Computed values

Crystal & Symmetry & Theory & Energy of formation [eV per atom] \\
\hline
Au2HfAl & Fm-3m & r²SCAN & -0.52 \\